Computed values

formula & space group & theory & formation enthalpy [eV/atom] \\
\hline
La2Tl2SSe3 & P3m1, No. 156 & PET-OMAD-S (machine-learned potential) & -1.33 \\
ZnIn2GeO6 & P-3m1, No. 164 & BEEF-vdW & -1.25 \\
Ca6TiS8 & Fm-3m & DFT-HSE06 & -2.14 \\
intermetallic Pt2CuAl & P4/mmm, No. 123 & optB86b-vdW & -0.70 \\